With PBEsol, we obtain for RuCoPbO6 (P312) (-0.75% uniaxial strain along [0001]) a density of electronic states g(E) within roughly 0.2 eV on either side of the Fermi level of 0.424 states/eV per atom, a spin polarization near the Fermi level of 40.04 %, a largest single-site spin moment (m$_{max}$) of 0.631 μB, a ΔE vs. the undeformed cell of 0.244 meV/atom and a uniaxial stress (tension positive) of -0.488 GPa.